First-principles data

Q: What does rSCAN give for trigonal ordered In₀.₅Al₀.₅Sb in P3m1, No. 156?
A: The ΔH_f is -0.23 eV per atom.

Q: What does PBE give for monoclinic FeCo₂NiB₄ in Pm, No. 6 (under 16 GPa)?
A: The distance from iron to the furthest atom in its first coordination sphere is 2.115 Å and the relative change in volume ΔV/V_0 is -4.887 %.

Q: What does HSE06@PBE give for orthorhombic HgZn₃Se₂Te₂ in Pmm2, No. 25 (-0.5% (001) biaxial strain)?
A: The theoretical E_g^dir is 1.085 eV.

Q: What does PBEsol give for orthorhombic ZnGaAlO₄ in Imma, No. 74 (+2.4% (001) biaxial strain)?
A: The distance from gallium to the furthest atom in its first coordination sphere is 2.009 Å and the lattice strain Δd/d_0 of the (001) planes is -2.667 %.

Q: What does PBE+D3(BJ) give for monoclinic InSbTe₃ in Cm, No. 8?
A: The theoretical band gap is 0.00 eV.

Task: estimate the LDA result for a two-dimensional crystal of ordered GeS₀.₅Se₀.₅ (biaxial in-plane strain ε = -1.2%) (remark: doubtful).
Answer: m_e* 0.25 mₑ

Task: estimate the PBE result for orthorhombic AlB₂N₃ in Cmc2₁, No. 36 (+1.6% biaxial (010) strain at constant perpendicular cell length).
Answer: theoretical E_g^dir 4.574 eV

Q: What does PBE give for tetragonal MnCuZn₂ in P4/mmm, No. 123?
A: The density of states N(E) averaged over approximately E_F ± 0.2 eV is 0.499 states/eV per atom, the avg. Fermi velocity v_F is 5.252 10⁵ m/s, the degree of spin polarisation around E_F is -33.39 % and the largest local magnetic moment (spin contribution) is 2.833 μ_B.

Q: What does MACE-MPA-0 (machine-learned potential) give for a two-dimensional crystal of SnO (biaxial in-plane strain ε = +1.6%)?
A: The lowest optical-branch frequency at the BZ center (negative for an imaginary mode) is 77.64 cm^-1.

Task: estimate the MACE-MPA-0 (machine-learned potential) result for tetragonal GdYSi₄ in I4̄m2, No. 119.
Answer: ΔH_f -0.58 eV per atom

Q: What does PBE give for orthorhombic Fe₂PdNiB₂ in Fmm2, No. 42?
A: The net magnetic moment μ is 0.73 μB per atom.

Task: estimate the PET-OMat-S (machine-learned potential) result for orthorhombic MnNbO₄ in Cmmm, No. 65 (remark: not the ground state; without LO-TO splitting).
Answer: highest optical phonon frequency at Γ 737 cm^-1